gaseous BMe2(OAc)⁻, doublet, anion of: (acetato)dimethylborane by ωB97X-D3(BJ) (remark: the ion is at best metastable) -> vibrational zero-point energy 3.471 eV
gaseous TaI2⁺, triplet, cation of: tantalum diiodide by ωB97X-D3(BJ) -> vibrational zero-point energy 0.035 eV